Calculated properties

Task: estimate the GGA-PBEsol result for the band of the symmetric C-H stretch of CH2 bonded to two C (mixed with the symmetric C-H stretch of CH2 bonded to C and Si; one mode per cell) at the reacting site after the step Si-H* + Si(nPr)Cl3 → Si-Si(nPr)Cl2* + HCl on Si(100)-(2×1), with one H on each dimer atom (1.2 nm² cell) (remark: not checked against measurements; the product may have lower forms; rough, from few k-points).
Answer: infrared intensity (per cell, summed over both in-plane directions) 2.3 km/mol